Computed values

Formula & Space group & Functional & Orientationally averaged effective hole mass (harmonic average) [m₀] \\
\hline
La2GaAlS6 & C2/m & DFT-LDA & 0.488 \\